First-principles data

zinc blende Ge₀.₅Si₀.₅, oxygen interstitial, ordered model, neutral | HSE06 (partly with r2SCAN force constants) + T-matrix (remark: not checked against measurements; from a small supercell, whose images affect the defect strongly; the real, disordered material conducts heat much less well; rough, as an atom is too loosely held to be harmonic) | first (lowest) phonon-scattering resonance frequency, from phase shifts, whether sharp or broad: 0.97 THz
monoclinic hafnium(IV) oxide [P2₁/c, monoclinic], pair made of hafnium-site magnesium and hafnium-site tin, charge -1, spin 1/2, about C1 symmetry, nucleus: O with 2 Hf at 1.97 to 2.06 Å and 1 Mg at 2.01 Å, 2.77 Å from the atom with the most spin | HSE06 (remark: this charge is never the stable one) | Np↑ − Np↓ in the atom's PAW sphere: 0.016 electrons
amorphous Ga-Zn mixed oxide with a molar Ga-to-Zn ratio of 1:1, metal atom (of those within 4 Å) whose 1s level changes most at an O vacancy (charge +2) | r2SCAN ΔSCF (remark: not checked against measurements; a learned potential made the glass; without the cell's charged background, about 0.2 eV higher per unit of positive charge; some sites include a lasting rearrangement of the glass) | mean shift in Ga 2p core-electron binding energy (ΔCEBE) across 9 sites where the atom is gallium, measured from that element's average in the defect-free film: 0.83 eV | minimum Ga 2p core-level binding-energy shift over 9 Ga sites (relative to the Ga mean in the defect-free film): 0.43 eV | XPS binding-energy shift of Ga 2p from the gallium average in the defect-free film (highest value among 9 sites where the probed atom is Ga): 1.14 eV
oxygen vacancy in amorphous In–Ga–Zn–O (In:Ga:Zn = 1:1:2), mean over 3 sites with 1 In + 2 Zn around the O site | HSE06 (remark: a learned potential made the glass; not checked against measurements; the RPA puts such levels lower in energy; some of its traps are shallow in r2SCAN, and may ionise in a larger cell) | Ec − ε(+2/0): -0.10 eV | energy of the conduction band minimum relative to the (+2/0) transition level, after any downhill hop at each charge: -0.02 eV
clean (001) facet of m-WO₃, etch step CH2F2(g) → CH2F (on 1 O) + F (on 1 W) (CH2F2 breaking its C-F bond), 1.08 nm² cell | rev-vdW-DF2//r2SCAN+rVV10 (remark: not checked against measurements) | Ea from the adsorbed state: 1.33 eV | relative energy of the transition state, with the separated reactants as zero: 0.87 eV | Ea,rev: 1.31 eV | overall energy barrier (largest energy rise from any state to any later state): 1.33 eV
(Mg, Ti)-codoped w-AlN with Mg on 16.7% and Ti on 16.7% of cation sites, (0001) film at +2% biaxial strain, one quasi-random Al32Mg8Ti8N48 cell, uniform polarization reversal through the layered hexagonal structure | PBEsol (remark: the same calculation in r2SCAN+rVV10 missed its lab check; real films switch at far lower fields) | intrinsic coercive field from the maximum slope of the switching path, forward: 11.8 MV/cm | backward-switching intrinsic Ec, from the steepest gradient of the energy–polarization path: 11.4 MV/cm
wurtzite aluminium nitride [P6₃mc, hexagonal], pair made of nitrogen-site oxygen and aluminum-site titanium, charge 0, spin 1, about Cs symmetry, nucleus: Al with 3 N at 1.85 to 1.88 Å and 1 O at 1.86 Å, 3.18 Å from the atom with the most spin, mean of 2 alike | HSE06 (remark: the isotropic part lacks core polarization) | smallest-magnitude principal value of the ²⁷Al hyperfine tensor: 2.20 MHz | ²⁷Al principal hyperfine constant Aii (middle in magnitude): 2.61 MHz | largest-magnitude principal value of the ²⁷Al hyperfine tensor: 3.80 MHz
single Mo adatom on the Al(111) surface alloy with 25 at.% Ag in the outermost layer | r2SCAN+rVV10 (remark: the adatom is metastable, as it's lower once it enters or rearranges the surface; functionals disagree on its spin; the added element's arrangement is assumed) | shortest adatom–Al bond length at the global-minimum site: 2.56 angstrom | height above the topmost atom of the clean surface at the most stable adsorption site: 1.85 angstrom | unsigned Hirshfeld spin moment of the adatom in its ground-state adsorption site: 3.23 μB
gaseous ScBr2(NH2), name: amidodibromoscandium | binary-encounter-Bethe (BEB) theory on G0W0 levels//ωB97X-D3(BJ) (remark: not checked against measurements) | maximum total electron-impact ionization cross section: 15.2 Å² | energy of the electron-impact ionisation cross-section maximum: 64 eV
initially bare amorphous InGaZnO₄, then with 3.4 HF per nm² added, recoil ejection of InF from the surface, kick along the outward normal to the group InF as a whole, which has 4 In-O bonds to the surface and whose In lies 1.92 Å below the highest atom, 1.16 nm² cell at 0 K | r2SCAN (remark: not checked against measurements; a learned potential made the glass) | frozen-geometry removal energy E_rem of neutral InF: 8.07 eV
the reactant complex of the gas-phase abstraction Zn(C2H5)2 + O → Zn(CH3CH)(C2H5) + OH, triplet | ωB97X-D3(BJ) | relative entropy at 298 K and 1 bar (vs. separated reactants): -98.4 J/(mol K) | Zn···O separation in the additional bonding contact between the reactants: 1.83 angstrom | Zn–O Mayer BO (additional inter-reactant bond): 0.89 | Σq_Hirshfeld (atoms of reactant 1): 0.35 e | total spin population on the atoms of the first reactant: 1.04
gaseous RhH3, name: rhodium trihydride | binary-encounter-Bethe (BEB) theory on Hartree-Fock orbitals with an ωB97M-V threshold (remark: not checked against measurements) | total EI cross section (10 eV): 0.111 Å² | total EI cross section (12 eV): 0.525 Å² | total EI cross section (15 eV): 1.76 Å²
CHCN* fragmentation step giving CH* + CN* on a RuAl(110) slab with an Al/Ru mixed termination | r2SCAN+rVV10//rev-vdW-DF2 (remark: the same calculation in rev-vdW-DF2 missed its lab check; the slab's lower magnetic state isn't used) | ETS − EIS, with the adsorbed reactant as initial state: 0.45 eV
beta-Ga2O3 [C2/m], F on O's site next to Sn on Ga's site, charge 0, on the O site with 3 Ga at 1.84 to 1.94 Å and the Ga site with 6 O at 1.94 to 2.07 Å, atom: Sn with 5 O at 2.12 to 2.37 Å and 1 F at 2.70 Å, part of the defect | HSE06 ΔSCF on r2SCAN geometries (remark: such values missed their lab check, which had only other elements) | Sn 3d core-level shift with respect to Sn_Ga in the +1 charge state: -1.76 eV
In substituting for Hf near the a-HfO₂/a-InGaZnO₄ interface, 2.1 Å into the amorphous HfO2 from interface 1, at a site bonded to 7 O | r2SCAN (remark: one site in one model; involves a charge at which the stack's own anions bond to each other; the same calculation in HSE06 missed its lab check) | (+1/-1) charge transition level above the VBM of amorphous InGaZnO₄: 0.74 eV
amorphous In-Ga-Zn oxide (In:Ga:Zn = 2:1:1), O atom (bonded to 1 In and 2 Ga at 1.81 to 2.20 Å), defect-free, quenched sample 8 | r2SCAN (remark: such values missed their lab check; a learned potential made the glass) | ¹⁷O C_Q: -4.62 MHz | ηQ: 0.41
gaseous MgMe(OH), name: hydroxo(methyl)magnesium | binary-encounter-Bethe (BEB) theory on G0W0 levels//ωB97X-D3(BJ) (remark: not checked against measurements) | energy of the electron-impact ionisation cross-section maximum: 69 eV
theta-aluminum(III) oxide [C2/m, monoclinic], pair made of oxygen-site nitrogen and a vacancy on the aluminum sublattice, charge -3, spin 1/2, on the Al site with 4 O at a mean 1.77 Å and the O site with 3 Al at a mean 1.83 Å, about Cs symmetry, nucleus: O with 4 Al at 1.80 to 2.03 Å, 2.46 Å from the atom with the most spin, mean of 2 alike | r2SCAN on HSE06 geometries (remark: in a test radical the isotropic part was over 25% off the all-electron value) | a_iso(¹⁷O): -17.7 MHz | electron–nuclear dipolar coupling constant T for ¹⁷O (A∥ = A_iso + 2T): -5.58 MHz
surface decomposition of AlCl₂I* to AlClI* + Cl* on the Al termination of NiAl(100) | rev-vdW-DF2 (remark: this method missed its lab check) | ETS − EIS, with the adsorbed reactant as initial state: 0.28 eV | Ea,app (from the gas-phase reactant): -2.63 eV
[Cr(C₁₀H₁₂N₂O₈)]− in water, octahedral, quartet, ligand bound by 2 amine N and 4 carboxyl O; ligand, in any protonation state: ethylenediaminetetraacetate | B3LYP-D4/C-PCM with 12 explicit outer waters | average Cr–O(carboxyl) bond length: 1.977 angstrom | average Cr–N(amino) bond distance: 2.083 angstrom | number of H-bonds donated by the solute to the outer waters: 0.00 | H-bond count with outer waters (solute as acceptor): 8
alpha-gallium mononitride, gallium-site lead, charge -1, no free-carrier scattering, 1e20 defects/cm³, averaged over directions | r2SCAN + T-matrix and Boltzmann transport (remark: this method missed its lab check on dopants that give free carriers; the defect's scattering is probably a little low) | phonon thermal conductivity at room temperature with defect-induced force-constant changes but no mass difference: 103 W/(m·K)
rhombohedral barium metatitanate, carbon interstitial | HSE06 (remark: a lower state may be missing; the host's gap is unsure; this method missed its lab check) | Ec − ε(+2/-1): 0.85 eV | Ec − ε(-1/-2): 0.46 eV
fivefold site of ScF₃(100), reaction Sc* + 3 F* + 2 Hdmae(g) → Sc vacancy + ScF(dmae)2(g) + 2 HF(g) (dmae = 2-dimethylaminoethoxide) at a top Sc atom (originally bonded to 5 F), 1.62 nm² cell | RPBE//r2SCAN+rVV10 (remark: r2SCAN+rVV10 missed its lab check on which materials etch; includes a rearrangement of the surface; the vacancy's form may be peculiar to r2SCAN+rVV10) | overall reaction energy per atom removed: 4.80 eV
bare wurtzite ZnO(101̄0), ordered monolayer of the amine C18H39N (R-NH2 → RNH2*, R = octadecyl) | r2SCAN+rVV10 on rev-vdW-DF2 geometries (remark: not checked against measurements; a small difference, which magnifies errors) | reaction energy per additional molecule as coverage goes from 2.98 to 3.98 nm⁻² (negative if favourable): -2.7 eV | reaction energy per additional molecule as coverage goes from 3.98 to 4.47 nm⁻² (negative if favourable): -2.3 eV
single As-for-Ti substitution 1.0 Å deep in the Si-terminated C49-TiSi₂(021) slab, axes a < c < b, As relaxes off the site | RPBE on rescaled rev-vdW-DF2 geometries (remark: the same calculation in rev-vdW-DF2 missed its lab check on pure metals; the real surface would probably be partly covered by its own adatoms; reference state: metastable, as a structure with a displaced host atom lies lower) | segregation energy relative to the equivalent site 4.5 Å below the surface (negative if this site is favored): -1.93 eV
CuAu-type In₀.₅Ga₀.₅As, pair made of arsenic-site carbon and the hydrogen interstitial, In and Ga in alternate (001) planes (the real alloy is mostly random), charge 0, Cs symmetry | PBEsol at r2SCAN's lattice (remark: the structure may be metastable in r2SCAN) | C–H bond length at the defect (64-site supercell, single k-point): 1.119 angstrom
a single W adatom on Ta(100) | transition-state theory on PBEsol with r2SCAN+rVV10's prefactor (remark: the same calculation in r2SCAN+rVV10 missed its lab check on barriers) | k_hop per path along the easiest direction (T = 25 °C): 4.7e-15 s⁻¹ | k_hop per path along the easiest direction (T = 100 °C): 1.1e-09 s⁻¹ | k_hop per path along the easiest direction (T = 250 °C): 0.0016 s⁻¹ | k_hop per path along the easiest direction (T = 400 °C): 3.9 s⁻¹
amorphous In-Ga oxide (In:Ga = 1:2), O atom (bonded to 4 In; 3.45 Å from the defect) at an O vacancy holding one H (charge +1; as H on metal; the missing O was bonded to 2 In and 1 Ga; nearest metals Ga at 1.7 Å, In at 2.1 Å, In at 2.3 Å, Ga at 3.4 Å and Ga at 3.5 Å) | LAK on r2SCAN geometries (remark: such values missed their lab check; a learned potential made the glass) | ¹⁷O C_Q: 4.54 MHz
amorphous In-Zn mixed oxide with a molar In-to-Zn ratio of 2:1, O atom (bonded to 4 In at 2.06 to 2.30 Å), defect-free, quenched sample 7 | r2SCAN (remark: such values missed their lab check; a learned potential made the glass) | ¹⁷O C_Q: 1.84 MHz | ηQ: 0.87
first transition state in the wet etching of SiO₂ by F⁻(aq), modeled as Si-O bond breaking in the SiF₃-OSi(OH)₃ cluster, 6 further explicit waters, etchant at 1 mol/L, associative path; at this point: Si-F forms | ωB97M-V/SMD//B3LYP-D4 | Wiberg bond index of the Si–O bond to the leaving group: 0.78 | intrinsic atomic orbital partial charge on the central silicon atom: 2.10 e | partial charge on the leaving oxygen from intrinsic atomic orbital analysis: -1.02 e | Wiberg index of the developing Si···F bond: 0.15
zircon-type ZrSiO₄, pair made of a vacancy on the zirconium sublattice and the hydrogen interstitial, charge -3, C1 symmetry, atom: the defect's H, with 1 O as neighbours | r2SCAN | H···O distance to the nearest acceptor that the O–H bond points toward: 2.15 angstrom | donor–acceptor distance d(O···O) for the closest acceptor faced by O–H: 2.91 angstrom | θ(O-H...O) to the closest acceptor in front of the O-H bond: 133 degrees
α-cristobalite SiO2(101) with 4.9 single silanols per nm², band of the O-H stretch of hydrogen-bonded OH bonded to Si (one mode per cell) at the reacting site before the step Zn-O-H* + Hf(NMe2)4 → Zn-O-Hf(NMe2)3* + HNMe2 (earlier: ZnMe2 binds at O-H and loses Me as CH4, then H2O replaces the grafted group's Me with OH, releasing CH4), 1.6 nm² cell | rev-vdW-DF2 | mean length of the bonds involved in the stretch: 1.013 angstrom